Simulation summary

Q: What does MACE-MPA-0 (machine-learned potential) give for MgCd4ZnSe6 (space group Pm)?
A: The bulk modulus is 42 GPa.

Task: estimate the MACE-MPA-0 (machine-learned potential) result for Al2B4PN5 (space group No. 21).
Answer: bulk modulus 216 GPa

Task: estimate the SevenNet-l3i5 (machine-learned potential) result for Mg2CrMoO8 (space group Amm2).
Answer: bulk modulus 57 GPa

Q: What does PBEsol give for W3Nb (space group No. 65)?
A: The bulk modulus is 285 GPa.